DFT results

orthorhombic MnIrPtAu (Pmmm); hybrid DFT (HSE06) (remark: not the ground state); V/N: 15.3 Å^3/atom
Y2H2SeS3 (Pm), +1.5% uniaxial strain along [010]; HSE06+D3(BJ); V/N: 21.1 Å^3/atom